DFT results

PET-OMat-S (machine-learned potential) predicts that trigonal InGaNAs [P3m1] has a volume per atom of 19.5 Å³ per atom.
rSCAN predicts that cubic KLi7O4 [P-43m] has a m_e* of 0.60 m₀.
SevenNet-0 (machine-learned potential) gives cubic Cs2IBr [Fm-3m] ((001) in-plane biaxial strain of -0.8%) a lowest zone-center optical phonon frequency (negative if imaginary) of -31.72 cm⁻¹.
SevenNet-l3i5+D3(BJ) (machine-learned potential) predicts that LuSi2NbO8 [I-4m2] has an elastic stiffness c44 of 87.55 GPa, a Hill-averaged Poisson ratio of 0.320, an isotropic aggregate V_P of 7.806 km s⁻¹, a transverse elastic wave velocity in the polycrystal of 4.020 km s⁻¹ and a Debye temperature from elastic constants of 603.7 K.